Computed values

| Formula | Space group | Theory | Remark | Formation energy [eV/atom] | observed |
|---|---|---|---|---|---|
| AgCuC8P6 | Cm | rev-vdW-DF2 | - | 0.9 | - |
| Al3Ti5 | Cmmm | DFT-PBEsol | - | -0.3 | - |
| Cu2GeTe3 | Imm2 | DFT-PBEsol | - | -0.1 | Cu2GeTe3 (phase not stated): formation enthalpy -92 kJ/mol (298 K, EMF) |
| NbZrHf2O8 | P-42m | DFT (LDA) | doubtful: it includes the strain energy of another functional's geometry | -3.6 | - |
| PtPd3Te6 | R3m | DFT-r2SCAN | doubtful: it includes the strain energy of another functional's geometry | -0.3 | - |
| HfTaSi2C4 | P3m1 | DFT-HSE06 | doubtful: it includes the strain energy of another functional's geometry | -0.1 | - |
| Hf2Sr3S7 | I4/mmm | vdW-DF | doubtful: it includes the strain energy of another functional's geometry | -2.2 | - |
| In6S2Te7 | C2/m | DFT-PBEsol | - | -0.3 | - |